Computed values

anatase TiO2 (I41/amd) with Cl on 3.12% of the O sites (1.8×10²¹ cm⁻³), periodic array of neutral dopants, at the undoped r2SCAN lattice, site symmetry m, no spin-orbit coupling / r²SCAN (remark: the same calculation in HSE06 missed its lab check) / theoretical change in Eg with doping (host-like valence edge to host-like conduction edge): 0.199 eV
α-cristobalite SiO2(101) with 2.4 OSiMe3 and 2.4 OH per nm², surface O atom (bonded to H and Si, and to Ta of the adsorbate; 3.4 Å below the adsorbate-free surface's top heavy atom) beside intact adsorbed TaF5, coverage 0.61 per nm² / r2SCAN on r2SCAN+rVV10 geometries (remark: one of several forms of this termination) / Bader effective charge of oxygen in the ground state: -1.46 e / final-state partial charge on O from Bader analysis, including the charge of the core hole: -0.90 e
clean (001)-oriented C54 TiSi2 surface, C atom (bonded to 3 H and B, and to Ti of the surface; one of 2 alike) of intact adsorbed BMe3, adsorption density 0.64 nm⁻² / RPBE ΔSCF on r2SCAN+rVV10 geometries (remark: not checked against measurements; the thin slab distorts; the surface is metastable, as it has a lower form; a bond of the surface opens) / core-level C 1s binding-energy shift (relative to C bonded to 3 H and B in gaseous BMe3, after adding the adsorbate-free surface's work function): -1.92 eV
unmodified HfO2(-111) in the monoclinic phase, ordered monolayer of the thiol C6HF5S (R-SH → RS* + H*, R = pentafluorophenyl, H* on a surface anion), packing density 3.44 molecules/nm², 3 per supercell / optB88-vdW on rev-vdW-DF2 geometries (remark: this kind of calculation missed its lab check; such changes were mostly too negative; protons moved, so the layer isn't quite the equation's product) / work function shift relative to the uncoated surface, from the vacuum potential step in the absence of band bending: 0.47 eV
4H-SiC (P63mc), O on C's site next to a vacancy of C, on the hexagonal site of C and the quasi-cubic site of C, net spin 0 μB at charge 0 and 1 μB at charge -1, in a metastable form at charge 0 / DD-r2SCAN (remark: such values missed their lab check) / Eem^vert (e⁻ capture, initial q = 0): 0.06 eV / vertical excitation energy from the defect level to the CBM, initial charge state -1: 0.82 eV / photon energy of vertical emission on hole capture at charge -1, if radiative: 2.69 eV / vertical photoionisation energy for hole release from charge state 0: 3.45 eV
amorphous Al2O3 between Mo(110) electrodes with 6.2 more O per nm², Al atom (bonded to 4 O at 1.78 to 1.90 Å and 1 Mo at 3.14 Å; 2.2 Å from the defect's centre; 2.4 Å into the amorphous Al2O3 from the electrode's outer plane) at an O vacancy (1.2 Å outside the electrode's outer plane) in a stack / r2SCAN ΔSCF (remark: atoms' shifts narrowly missed their lab check; one small model of the interface; the stack has a lower, rebuilt form; the oxide's binding energies are probably too high) / Al 2p BE (vs. EF, calibrated to one measured line): 74.27 eV
cleavage of the Si–O bond by aqueous HF2⁻ in the Si(OH)2F-OSi(OH)3 cluster model of SiO2, 4 additional explicit water molecules, 1 M etchant, associative mechanism / ωB97M-V/C-PCM//B3LYP-D4 (remark: this method missed its lab check) / free energy of the pre-reaction complex with respect to the isolated reactants at 25 °C: -3.9 kJ/mol / Gibbs free energy difference ΔG at 25 °C of transition state 1 (Si-F formation accompanied by H transfer) with respect to the sum of the isolated reactants: 20.0 kJ/mol / free energy of the adduct intermediate relative to the isolated reactants at 25 °C: -1.0 kJ/mol / ΔG of the product complex vs. separated reactants (25 °C): -18.9 kJ/mol
N2H4(a) → NH2NH(a) + H(a) on the Mo(110) surface with a preadsorbed iodine density of 6.2 atoms/nm², lateral cell area: 1.12 nm² / optB88-vdW//rev-vdW-DF2 (remark: not checked against measurements) / energy of reaction with all species adsorbed separately: -0.95 eV
reactant complex of the gas-phase oxidative addition Rh(acetylacetonate)(CO) + H2S → RhH(acetylacetonate)(SH)(CO), singlet; acac: acetylacetonate / PW6B95-D3(BJ)//ωB97X-D3(BJ) (remark: not checked against measurements) / ΔH_298 with respect to the isolated reactants: -131.7 kJ/mol
the reaction AlH3(N(CH3)3)* → AlH3* + N(CH3)3* on Al-terminated γ-TiAl(110) precovered with 3.7 CH3CH(CH3)O per nm², 1.37 nm² cell / harmonic transition-state theory on r2SCAN+rVV10//rev-vdW-DF2 (remark: the same calculation in rev-vdW-DF2 missed its lab check on clean surfaces' barriers; the layer rearranges into a higher form than its reference, and a lower one may exist; the search may have missed a lower arrangement of the layer; the barrier may be far too high, as the top wasn't joined to the reactant; no saddle, as the path falls straight to the products; the slab's lower magnetic state isn't used; may be too fast, as any rise to the separated fragments isn't counted) / log10 of the reactive sticking coefficient at 300 °C, neglecting site blocking by the layer: -5.2
clausthalite (lead(II) selenide), I-on-Se substitution, using elemental reference phases for the atomic chemical potentials / HSE06 (remark: not checked against measurements) / formation energy ΔEf with the Fermi level at the center of the bandgap: 0.29 eV / most stable charge state with the Fermi level at midgap: 1 e / E_form at the VBM (q = +1): -0.07 eV
Ru(tmm)(CO)3 adsorbed on Ru(10-15) precovered with 11.8 H per nm², 1.69 nm² cell, tmm: trimethylenemethane / r2SCAN+rVV10//rev-vdW-DF2 (remark: the same calculation in rev-vdW-DF2 missed its lab check on clean surfaces; a ligand is bound by another atom than usual; it may split as it lands) / shift in adsorption energy vs. the clean surface (positive if weaker): 1.29 eV
pre-reaction complex of the gas-phase oxidative addition MoCl4 + H2S → MoH(SH)Cl4, multiplicity = 3 / r2SCAN-D4//ωB97X-D3(BJ) (remark: not checked against measurements) / ΔH_298 with respect to the isolated reactants: -45.0 kJ/mol
N2H4 adsorbed on Rh(211) precovered with 1.7 hfac per nm², 1.78 nm² cell, hfac: hexafluoroacetylacetonate / r2SCAN+rVV10//rev-vdW-DF2 (remark: the same calculation in rev-vdW-DF2 missed its lab check on clean surfaces; the layer rearranges into a higher form than its reference, and a lower one may exist; the layer has a lower arrangement that the search missed; the search may have missed a lower arrangement of the layer; the slab's lower magnetic state isn't used; the clean surface's cell may differ in width) / shift in adsorption energy vs. the clean surface (positive if weaker): -0.67 eV
fluorinated bixbyite Y2O3(111), with 3.1 F per nm², reaction YH3* → Y vacancy + YH3(g) at a top Y atom (originally bonded to 3 O and 3 F), 1.94 nm² cell / ωB97M-V//r2SCAN+rVV10 (remark: not checked against measurements) / desorption energy of the etching product: 8.98 eV
amorphous indium zinc oxide with an atomic In:Zn ratio of 1:1, O atom (bonded to 3 In and 1 Zn; 2.62 Å from the defect) at an O vacancy with one H 2.0 Å away (charge -1; as H on metal; the missing O was bonded to 3 In and 1 Zn; the metals nearest to the vacant site are Zn at 1.5 Å, In at 2.0 Å, In at 2.3 Å, In at 2.8 Å and In at 3.0 Å) / LAK on r2SCAN geometries (remark: such values missed their lab check; a learned potential made the glass; it may ionize in a larger cell; metals trap two of the electrons, and in HSE06 such forms are almost never as stable as charge +1) / oxygen-17 quadrupolar coupling C_Q: -2.15 MHz
Si-doped InN (P63mc, 1.39% of In sites substituted, 4.5×10²⁰ cm⁻³), neutral dopants on a regular lattice, r2SCAN cell of the dopant-free crystal, SOC off / LAK on r2SCAN geometries (remark: the same calculation in HSE06 missed its lab check) / Fermi level position above the VBM: 1.509 eV / increase in the optical absorption threshold energy: 1.266 eV / optical effective mass of the conduction electrons: 0.327 m_e / bare plasma energy: 1.37 eV
bare Si(100) p(2×2) surface with tilted dimers, C atom (bonded to 3 H and N; one of 8 alike) of intact adsorbed Zr(NMe2)4, adsorption density 0.85 nm⁻² / PBEsol ΔSCF on r2SCAN+rVV10 geometries (remark: not checked against measurements) / ΔBE C 1s vs. isolated Zr(NMe2)4 molecule (C bonded to 3 H and N, 8-atom average): 0.01 eV
hafnon (hafnium orthosilicate), complex of the O vacancy and a H interstitial defect, charge +1, atom: Hf with 7 O at 2.02 to 2.27 Å and 1 H at 2.31 Å, 2.3 Å from the defect / HSE06 ΔSCF on r2SCAN geometries (remark: such values missed their lab check, which had only other elements; the H fills the vacancy; the frozen core may make Hf's shifts 10 to 20% too large) / Hf 4f BE shift vs. pristine crystal: 0.56 eV
clean Ir(111), band of the antisymmetric C-H stretch of CH3 bonded to N (mixed with the C-H stretch of CH3 bonded to N; the 2nd highest in wavenumber of 3 such; 9 modes per cell) at the reacting site after the step Ti(NMe2)4 → Ti(NMe2)3* + NMe2*, A_cell = 1.0 nm² / GGA-PBEsol (remark: the product may have lower forms) / ⟨d⟩ of the stretching bonds: 1.109 angstrom
amorphous In-Ga-Zn oxide (In:Ga:Zn = 3:1:1), In atom (bonded to 6 O; 3.04 Å from the defect) at interstitial H (charge -1; as a hydroxyl; nearest metals In at 2.6 Å, Zn at 2.8 Å, In at 2.8 Å, In at 2.9 Å and In at 3.0 Å) / LAK on r2SCAN geometries (remark: such values missed their lab check, which had only other elements; a learned potential made the glass; it may ionize in a larger cell; metals trap two of the electrons, and in HSE06 such forms are almost never as stable as charge +1; includes a lasting rearrangement of the glass; the sign means little, as η is near 1) / ¹¹⁵In NQCC (C_Q): -129 MHz
amorphous indium zinc oxide with an atomic In:Zn ratio of 1:2, O atom (bonded to 1 In and 3 Zn; 3.49 Å from the defect) at interstitial H (charge +1; as a hydroxyl; nearest metals Zn at 2.3 Å, Zn at 2.5 Å, Zn at 2.5 Å, In at 2.6 Å and Zn at 2.7 Å) / r²SCAN (remark: not checked against measurements; a learned potential made the glass; without the cell's charged background, about 0.2 eV higher per unit of positive charge; with the core hole its sign may differ) / initial-state ΔBE(O 1s) vs. the O mean in the defect-free film: -0.05 eV / initial-state chemical shift of the O 1s XPS binding energy from the same atom's defect-free value: -0.06 eV
zero-bias junction of FE Hf0.5Zr0.5O2(001) (Pca2_1) with Ti-terminated TiN(111) on both sides, 8 cation planes thick, ordered alloy, rock-salt TiN strained to fit the film, abrupt single-domain model, polarization counted from cubic fluorite, with 1/2 O removed and 1/2 F added for each outermost cation at its top interface, polarized away from the top interface / TASK on r2SCAN+rVV10 geometries (remark: not checked against measurements; the film became distorted at an interface) / out-of-plane electric field E_film (negative if opposed to the polarization P): -3.5 MV/cm